DFT results

r²SCAN+rVV10 gives adsorbed PCl3 on the distorted bare c-TaN(100) surface (coverage 0.65 per nm², reacted: split into P (on N and Ta) and 3 × Cl (on Ta), 3 P-Cl bonds opened) (remark: the thin slab distorts; the surface is metastable, as it has a lower form) a length of the shortest adsorbate-to-surface P-Ta bond of 2.48 Å, a length of the shortest adsorbate-to-surface Cl-Ta bond of 2.35 Å and a length of the shortest adsorbate-to-surface P-N bond of 1.73 Å.